## ordered Rb1.25K0.75S [Pm, monoclinic]
r²SCAN results
first-shell ⟨d⟩ at the K site: 3.652 Å

## ordered KNa0.5Li0.5ZnO2 [Cm, monoclinic]
r²SCAN results
first-shell ⟨d⟩ at the K site: 3.008 Å

## Ba2YK5S6 [C2/m]
PBEsol results
first-shell ⟨d⟩ at the K site: 3.259 Å